Simulation summary

Compound, Symmetry, Case, Functional, Remark, Result
Os3O6Br5Cl, "Fmm2, No. 42", -, rev-vdW-DF2, doubtful: it relaxed to a cell whose proportions differ from the given one's by over 8%, N(E) within ~0.4 eV of EF 0.693 states/eV per atom; mixing enthalpy with respect to I4/mmm OsO2Cl2 and I4/mmm OsO2Br2 0.003 meV/atom
Rh2Ni2AsP, "P4mm, No. 99", -, TM, -, N(E) within ~0.4 eV of EF 0.221 states/eV per atom
Y2AuAg3, "P4mm, No. 99", "Sr_Y center (next to 6 Ag and 4 Au), 1 in 8", r2SCAN, -, N(E) within ~0.4 eV of EF 0.360 states/eV per atom
CaNi2Zn3, "P6/mmm, No. 191", "Sn_Zn center (site 1 of 2), 11.1% Sn", optB86b-vdW, -, N(E) within ~0.4 eV of EF 0.518 states/eV per atom
SrZn3Ga, "I4mm, No. 107", -, r2SCAN+D3(BJ), -, N(E) within ~0.4 eV of EF 0.408 states/eV per atom
Sc2Ru4GaIn, "P4/mmm, No. 123", -, PBEsol, -, N(E) within ~0.4 eV of EF 1.060 states/eV per atom
Y2Pd5Cu5, "Pmmm, No. 47", -, r2SCAN-L, -, N(E) within ~0.4 eV of EF 0.329 states/eV per atom
Nb3Mo4, "R-3, No. 148", "Ta_Nb center, 8.33% Ta", vdW-DF2, -, N(E) within ~0.4 eV of EF 0.648 states/eV per atom
La2MnPt4Si3, "P-4m2, No. 115", "Co_Mn center, 1 in 4", PBEsol, not the ground state, N(E) within ~0.4 eV of EF 0.650 states/eV per atom; spin polarisation near the Fermi level -6.75 %; M_tot per cell 12.71 Bohr magnetons; largest on-site spin moment 3.438 Bohr magnetons
LaRh4Ge2, "P42/mnm, No. 136", -, rMS-RPBEl, -, N(E) within ~0.4 eV of EF 0.657 states/eV per atom
BaPt2Al2, "I4/mmm, No. 139", "Pd_Pt center, 10% Pd", PBEsol, -, N(E) within ~0.4 eV of EF 0.512 states/eV per atom
SrCaIr2Si2, "P4mm, No. 99", "V_Ir× center, 24-atom cell", optB86b-vdW, -, N(E) within ~0.4 eV of EF 0.518 states/eV per atom
Hf8C5N3, R-3m, -, LDA, -, N(E) within ~0.4 eV of EF 0.208 states/eV per atom
NiCu2Al4, "I4/mmm, No. 139", -, optB88-vdW, -, N(E) within ~0.4 eV of EF 0.251 states/eV per atom
Nb2C, Pnma, -, r2SCAN, -, N(E) within ~0.4 eV of EF 0.366 states/eV per atom; VRH shear modulus G 127.9 GPa; E_VRH 325.4 GPa; Poisson's ratio νH in the Hill approximation 0.272; longitudinal sound velocity vl (polycrystalline) 7.245 km/s; polycrystalline shear wave velocity 4.055 km/s
Ga5AlSn, "P4/mmm, No. 123", -, PBEsol, -, N(E) within ~0.4 eV of EF 0.406 states/eV per atom
RuIr3, I4/mmm, "Co substituting for Ru, 1 in 8", PBEsol, -, N(E) within ~0.4 eV of EF 0.896 states/eV per atom; spin polarisation near the Fermi level -1.93 %; largest on-site spin moment 1.330 Bohr magnetons
Pd3NiSb8, "R-3, No. 148", "C_i× center, 24-atom cell", r2SCAN+SOC, -, N(E) within ~0.4 eV of EF 0.367 states/eV per atom
Au4ZnGe, "Fddd, No. 70", "Ge_Zn× center, 36-atom cell", HSE06, -, N(E) within ~0.4 eV of EF 0.302 states/eV per atom
Ba5Sr2Ca5, "C2/m, No. 12", "Ca_Ba× center (next to 2 Ba, 8 Ca and 4 Sr), 36-atom cell", r2SCAN, -, N(E) within ~0.4 eV of EF 1.398 states/eV per atom
HfZr7Au8In4, "Amm2, No. 38", -, PBEsol, -, N(E) within ~0.4 eV of EF 0.584 states/eV per atom; VRH shear modulus G 61.95 GPa; E_VRH 162.2 GPa; largest normal-mode wavenumber at the simulation cell's Brillouin-zone center 213.0 1/cm; mixing enthalpy with respect to P42/mnm Hf2Au2In and P42/mnm Zr2Au2In 0.097 meV/atom; Poisson's ratio νH in the Hill approximation 0.309
W3MoGeSi7, "Imm2, No. 44", "Zr_W center (next to 1 Ge and 9 Si), 1 in 9", HSE12s, -, N(E) within ~0.4 eV of EF 0.171 states/eV per atom
AgSn2, "I4/mmm, No. 139", "Pb_Sn center, 1 in 18", HSE06, -, N(E) within ~0.4 eV of EF 0.358 states/eV per atom
delafossite PdCoO2, R-3m, "Bi substituting for Co, 14.3% Bi", SCAN, -, N(E) within ~0.4 eV of EF 0.332 states/eV per atom